{"formula": "PbSnGe2Te4", "sg": "R3m", "xc": "r2SCAN+rVV10", "crystallographic density Dx [g/cm^3]": 6.77, "cohesive energy per atom [eV atom⁻¹]": 3.26}
{"formula": "CsHf2Ti4GaSi9Te2", "sg": "P-4m2", "xc": "r2SCAN+rVV10", "ΔEf [eV atom⁻¹]": -0.7}
{"formula": "triclinic Be3CdS5Zn", "sg": "P1", "case": "phosphorus replacing sulfur (P_S)", "xc": "the study of a defect (r2SCAN+rVV10, along one configuration coordinate)", "Huang–Rhys parameter S of the defect center": 10.3, "acceptor emission bandwidth at RT [eV]": 0.40}
{"formula": "tetragonal InSe7Ta12V4", "sg": "P4mm", "xc": "r2SCAN+rVV10", "volume per atom [Å³/atom]": 18}
{"formula": "rhombohedral As6Ge5O25", "sg": "R-3", "xc": "r2SCAN+rVV10, averaged at 300 K", "⟨mh*⟩ [mₑ]": 4.73}
{"formula": "triclinic CrMg2O6W", "sg": "P1", "xc": "r2SCAN+U", "magnetization M [μB per atom]": 0.0}
{"formula": "Ca2ScAlO5", "sg": "Pnma", "xc": "HSE06", "magnetization M [μB per atom]": 0.0}
{"formula": "(001)-oriented tetragonal Al2CoGa2 surface", "sg": "P4mm", "case": "spin polarization neglected", "xc": "r2SCAN", "remark": "perhaps lowered by a distortion", "surface energy σ [J m-2]": 0.8}
{"formula": "rhombohedral AgNbO3", "sg": "R3c", "xc": "PBEsol", "magnetization M [μB per atom]": 0.0}
{"formula": "hexagonal PtTl", "sg": "P6_3/mmc", "xc": "r2SCAN", "crystallographic density Dx [g/cm^3]": 15.24, "formation energy with respect to competing phases [meV/atom]": -43, "cohesive energy per atom [eV atom⁻¹]": 4.07, "DOS at the Fermi level [per eV per atom]": 0.30}
{"formula": "hexagonal AlC3LiSi2", "sg": "P6_3/mmc", "xc": "r2SCAN", "high-frequency dielectric constant ε∞ (r2SCAN)": 6.64}
{"formula": "orthorhombic Hf2O5Sr", "sg": "Amm2", "xc": "r2SCAN, at 0 K, by one route", "spontaneous polarization [μC/cm2]": 7.9}
{"formula": "monoclinic CaO5SiTc", "sg": "C2/c", "xc": "r2SCAN", "shear modulus μ [GPa]": 59, "Young's modulus E [GPa]": 153}
{"formula": "Zn23In2O26", "sg": "Amm2", "xc": "r2SCAN", "B0 [GPa]": 152}
{"formula": "monoclinic Fe10O11", "sg": "C2", "xc": "r2SCAN+U+rVV10", "magnetization M [μB per atom]": 0.0}
{"formula": "monoclinic B3Cs3Se4Te2", "sg": "C2/c", "xc": "r2SCAN+rVV10", "magnetization M [μB per atom]": 0.0}
{"formula": "orthorhombic BiClSe", "sg": "Pnma", "xc": "HSE06", "calculated direct gap Eg^dir [eV]": 2.43}
{"formula": "orthorhombic Ca2HfO4", "sg": "Pbam", "xc": "HSEsol", "ΔEf [eV atom⁻¹]": -3.4}
{"formula": "tetragonal CaCoSi", "sg": "P4/nmm", "xc": "r2SCAN", "crystallographic density Dx [g/cm^3]": 3.87, "formation energy with respect to competing phases [meV/atom]": 7, "cohesive energy per atom [eV atom⁻¹]": 4.30, "DOS at the Fermi level [per eV per atom]": 0.43}
{"formula": "rhombohedral CsLa2Te5Y2", "sg": "R-3m", "xc": "r2SCAN+rVV10", "crystallographic density Dx [g/cm^3]": 5.83, "formation energy with respect to competing phases [meV/atom]": 21, "cohesive energy per atom [eV atom⁻¹]": 4.74, "DOS at the Fermi level [per eV per atom]": 0.55}
{"formula": "(10-17)-oriented rhombohedral N2NbTi surface", "sg": "R-3m", "xc": "PBEsol", "E_vac − EF [eV]": 2.8}
{"formula": "orthorhombic AlFeTa", "sg": "Imma", "xc": "r2SCAN", "average formation energy E_f for a vacancy set [eV]": 2.79}
{"formula": "AgAlSiS4", "sg": "I-4", "xc": "HSE06", "calculated direct gap Eg^dir [eV]": 4.17, "calculated electronic band gap Eg with SOC included [eV]": 3.67, "crystallographic density Dx [g/cm^3]": 3.19, "formation energy with respect to competing phases [meV/atom]": 27}
{"formula": "tetragonal Ba2IrO4", "sg": "I4/mmm", "xc": "r2SCAN", "B0 [GPa]": 125}